| crystal | case | functional | remark | log10 of the unblocked reaction probability per gas-surface encounter at 300 °C (no blocking by the layer) |
|---|---|---|---|---|
| reaction Ir(C2H4)2(Cp)* → Ir(C2H4)(Cp)* + C2H4* on Ir(111) precovered with 5.6 CO per nm² | 1.61 nm² cell | harmonic transition-state theory on RPBE//rev-vdW-DF2 | DFT didn't follow the whole path; may be too fast, as any rise to the separated fragments isn't counted | -36.9 |
| reaction Rh(EtCp)(chd)* → Rh(cyclo[C(CHCH3)CHCHCHCH])(chd)* + H* on Rh(111) precovered with 5.7 NH per nm² | 1.57 nm² cell, chd: 1,3-cyclohexadiene | harmonic transition-state theory on RPBE//rev-vdW-DF2 | the barrier may be too high, as the path starts above the reactants' lowest state; any barrier to entering the layer is left out; may be too fast, as any rise to the separated fragments isn't counted | -26.7 |